Simulation summary

α-cristobalite SiO2(101) with 4.9 single silanols per nm², band of the Si-I stretch of I bonded to Si (mixed with the skeletal bend at SiH2 bonded to I and O; one mode per cell) at the reacting site after the step O-H* + SiH2I2 → O-SiH2I* + HI, 1.6 nm² cell / DFT-PBEsol (remark: not checked against measurements; the product may have lower forms; less sure, as it couples to atoms that were held; rough, from few k-points) / absolute IR intensity A per cell (E ∥ surface, both directions summed): 81 km/mol
clean, 2×1-reconstructed (001) face of silicon, band of the bend of SiH bonded to two Si and Sn (the higher in wavenumber of 2 such; one mode per cell) at the reacting site after the step SiH4(g) → SiH3* + H* (at the two atoms of one dimer (bare Si and bare Sn)), 2.4 nm² cell / DFT-PBEsol (remark: not checked against measurements; the product may have lower forms; rough, from few k-points) / absolute IR intensity A per cell (E ∥ surface, both directions summed): 410 km/mol